Q: What does r²SCAN give for Ba$_{3}$Ca$_{2}$Mg$_{2}$Au$_{4}$ in P$\bar{3}$m1?
A: The quadrupole coupling size (Mg) is 10.1 MHz and the highest NQR line (Mg) is 3.04 MHz.

Q: What does r²SCAN+rVV10 give for MnNbS$_{5}$ in P2$_{1}$/m?
A: The quadrupole coupling size (Nb) is 18.6 MHz and the highest NQR line (Nb) is 3.08 MHz.

Task: estimate the r²SCAN result for BaCaAuZn in Amm2.
Answer: quadrupole coupling size (Ca) 1.93 MHz, highest NQR line (Ca) 0.398 MHz, field gradient Vzz (Zn) 4.99 ×10²¹ V/m², field gradient's asymmetry (Zn) 0.10, quadrupole coupling size (Zn) 14.7 MHz and highest NQR line (Zn) 4.41 MHz

Task: estimate the r²SCAN result for TiTaRh in C2/m.
Answer: quadrupole coupling size (Ta) 719 MHz and highest NQR line (Ta) 154 MHz

Q: What does r²SCAN+rVV10 give for C$_{13}$H$_{9}$Fe$_{2}$NO$_{6}$S in P$\bar{1}$?
A: The quadrupole coupling size (S) is 24.8 MHz and the highest NQR line (S) is 13.5 MHz.

Q: What does r²SCAN+rVV10 give for NaMgTeI in P3m1?
A: The quadrupole coupling size (Mg) is 0.536 MHz, the highest NQR line (Mg) is 0.161 MHz, the field gradient Vzz (Te) is -9.29 ×10²¹ V/m², the field gradient's asymmetry (Te) is 0.00, the field gradient Vzz (I) is 22.1 ×10²¹ V/m² and the field gradient's asymmetry (I) is 0.00.

Q: What does r²SCAN+U give for BaLa4Cu5O12 in P4/m?
A: The quadrupole coupling size (La) is 71.3 MHz and the highest NQR line (La) is 14.5 MHz.

Q: What does r²SCAN+rVV10 give for Ba$_{2}$Y$_{2}$Bi$_{2}$S in I4/mmm?
A: The quadrupole coupling size (S) is 3.89 MHz and the highest NQR line (S) is 1.94 MHz.